PBE gives the HCC–Si–Si–OH surface dimer under −1% strain a strain and crowding energy E_strain+crowding of 0.05 eV per dimer and an ionisation energy of 4.28 eV.

PBE gives Cl–Si–CH2–Si–NH2 dimers at −1% strain a strain and crowding energy E_strain+crowding of 0.79 eV per dimer and an ionisation energy of 4.53 eV.

PBE predicts that the Si(O)–O–Si dimer capped with Cl (left) and CH₃ (right) at a strain of +1% has a strain and crowding energy E_strain+crowding of 0.70 eV per dimer and an ionisation energy of 4.91 eV.

PBE gives the surface dimer H₃CO–Si(O)(O)–NH–Si–OH a strain and crowding energy E_strain+crowding of 0.13 eV per dimer and an ionisation energy of 3.73 eV.

PBE predicts that the H–Si–O–Si–Cl dimer structure under +1% strain has a strain and crowding energy E_strain+crowding of 0.09 eV per dimer and an ionisation energy of 5.34 eV.

PBE gives H–Si(O)–O–Si–CN dimers at +0.5% strain a strain and crowding energy E_strain+crowding of 0.94 eV per dimer and an ionisation energy of 6.69 eV.

PBE predicts that the Br–Si–NH–Si–Cl dimer under +1.5% strain has a strain and crowding energy E_strain+crowding of 0.63 eV per dimer and an ionisation energy of 5.15 eV.

PBE predicts that a surface of H₃CO–Si–O–Si–SH dimers strained by +1.5% has a strain and crowding energy E_strain+crowding of -0.03 eV per dimer.

PBE gives the Si–O–Si(CH₂)(O) dimer terminated by F at both ends, at a strain of +2% a strain and crowding energy E_strain+crowding of 1.04 eV per dimer and an ionisation energy of 5.70 eV.

PBE predicts that the −0.5%-strained HS–Si–Si(O)(O)–Cl dimer configuration has a strain and crowding energy E_strain+crowding of 0.88 eV per dimer and an ionisation energy of 5.16 eV.

PBE gives the H₃C–Si–CH₂–Si–H dimer under −1% strain a strain and crowding energy E_strain+crowding of 0.54 eV per dimer and an ionisation energy of 3.72 eV.

PBE predicts that a surface of H₂N–Si–O–Si–CN dimers strained by +0.5% has a strain and crowding energy E_strain+crowding of 0.16 eV per dimer and an ionisation energy of 6.30 eV.

PBE predicts that H2N–Si–O–Si(NH)–F dimers at +0.5% strain has a strain and crowding energy E_strain+crowding of 0.57 eV per dimer and an ionisation energy of 4.74 eV.

PBE predicts that the Si–S–Si(O) dimer capped with HS (left) and OCH₃ (right) at +1% applied strain has a strain and crowding energy E_strain+crowding of 1.21 eV per dimer and an ionisation energy of 4.14 eV.

PBE predicts that the HO–Si–CH₂–Si–F dimer under +1.5% strain has a strain and crowding energy E_strain+crowding of -0.05 eV per dimer and an ionisation energy of 5.22 eV.

PBE gives the HO–Si(CH₂)(O)–O–Si–CCH dimer on a surface strained by +0.5% a strain and crowding energy E_strain+crowding of 1.41 eV per dimer.